Calculations on zinc-blende SiC with r²SCAN yield a total energy with respect to the P63mc structure (form 1) of 1.15 meV per atom.